Within r2SCAN meta-GGA, cubic W₂Ru₆B in Fm3̄m is found to have a states at the Fermi level per eV per atom of its element (W 5d) of 0.26, a states at the Fermi level per eV per atom of its element (Ru 4d) of 0.43 and a states at the Fermi level per eV per atom of its element (B 2p) of 0.066.
orthorhombic MnPd₃Pt₂ in Cmmm was studied in r2SCAN meta-GGA, where its states at the Fermi level per eV per atom of its element (Mn 3d) equals 0.19, its states at the Fermi level per eV per atom of its element (Pd 4d) equals 0.88 and its states at the Fermi level per eV per atom of its element (Pt 5d) equals 1.00.
Within r2SCAN meta-GGA, orthorhombic Ti₂VIr in Ama2 is found to have a states at the Fermi level per eV per atom of its element (Ti 3d) of 0.82, a states at the Fermi level per eV per atom of its element (V 3d) of 1.07 and a states at the Fermi level per eV per atom of its element (Ir 5d) of 0.29.
Within r2SCAN meta-GGA, tetragonal ScMnFeSi₂ in I4̄m2 is found to have a states at the Fermi level per eV per atom of its element (Sc 3d) of 0.53, a states at the Fermi level per eV per atom of its element (Mn 3d) of 0.48, a states at the Fermi level per eV per atom of its element (Fe 3d) of 0.55 and a states at the Fermi level per eV per atom of its element (Si 3p) of 0.15.
tetragonal BaMgAgBi₂ in I4̄m2 was studied in r2SCAN+rVV10, where its states at the Fermi level per eV per atom of its element (Ba 5d) equals 0.23, its states at the Fermi level per eV per atom of its element (Ag 4d) equals 0.10, its states at the Fermi level per eV per atom of its element (Bi 6s) equals 0.015 and its states at the Fermi level per eV per atom of its element (Bi 6p) equals 0.72.
Within r2SCAN meta-GGA, tetragonal YbIrGe₃ in I4mm is found to have a states at the Fermi level per eV per atom of its element (Yb 5d) of 0.20, a states at the Fermi level per eV per atom of its element (Yb 4f) of 0.88, a states at the Fermi level per eV per atom of its element (Ir 5d) of 0.30, a states at the Fermi level per eV per atom of its element (Ge 4s) of 0.041 and a states at the Fermi level per eV per atom of its element (Ge 4p) of 0.19.
orthorhombic Sr₃Ag₂Au₃ in Cmcm was studied in r2SCAN meta-GGA, where its states at the Fermi level per eV per atom of its element (Sr 4d) equals 0.33, its states at the Fermi level per eV per atom of its element (Ag 4d) equals 0.024 and its states at the Fermi level per eV per atom of its element (Au 5d) equals 0.032.
Within r2SCAN meta-GGA, Y5Co2Si in I4/mcm is found to have a states at the Fermi level per eV per atom of its element (Y 4d) of 0.63, a states at the Fermi level per eV per atom of its element (Co 3d) of 0.42 and a states at the Fermi level per eV per atom of its element (Si 3p) of 0.23.
Within r2SCAN meta-GGA, tetragonal Ti₂TaRu in P4/mmm is found to have a states at the Fermi level per eV per atom of its element (Ti 3d) of 0.99, a states at the Fermi level per eV per atom of its element (Ta 5d) of 0.73 and a states at the Fermi level per eV per atom of its element (Ru 4d) of 0.23.
Within r2SCAN meta-GGA, tetragonal TaW₄Ir₅ in P4/mmm is found to have a states at the Fermi level per eV per atom of its element (Ta 5d) of 0.62, a states at the Fermi level per eV per atom of its element (W 5d) of 0.52 and a states at the Fermi level per eV per atom of its element (Ir 5d) of 0.29.
Within r2SCAN meta-GGA, La2Sn5Ge in I4mm is found to have a states at the Fermi level per eV per atom of its element (La 5d) of 0.31, a states at the Fermi level per eV per atom of its element (La 4f) of 0.18, a states at the Fermi level per eV per atom of its element (Sn 5s) of 0.045, a states at the Fermi level per eV per atom of its element (Sn 5p) of 0.32, a states at the Fermi level per eV per atom of its element (Ge 4s) of 0.032 and a states at the Fermi level per eV per atom of its element (Ge 4p) of 0.31.
Within r2SCAN meta-GGA, BiZrS2 in R-3m is found to have a states at the Fermi level per eV per atom of its element (Bi 6s) of 0.024, a states at the Fermi level per eV per atom of its element (Bi 6p) of 0.59, a states at the Fermi level per eV per atom of its element (Zr 4d) of 0.96 and a states at the Fermi level per eV per atom of its element (S 3p) of 0.11.